DFT results

## diamond cubic Si, nearest-neighbor Au_Si–Li_i pair, spin magnetic moments of 1 and 0 μB in charge states -1 and -2, respectively
r2SCAN results
remark: one charge would lose its carrier to a band; such barriers missed their lab check, and real ones can be far lower
Marcus barrier for conduction-band electron capture by the -1 charge state: 0.16 eV

## 4H-CSi, nearest-neighbor As_Si–V_Si pair, hexagonal and quasi-cubic Si sites, net spin 3 μB at charge 0 and 2 μB at charge -1, metastable configuration at charge -1
HISS results
remark: the same atoms are lower as another defect; the spin is unsure; such barriers missed their lab check, and real ones can be far lower
Marcus-theory energy barrier to hole capture, initial charge -1: 2.28 eV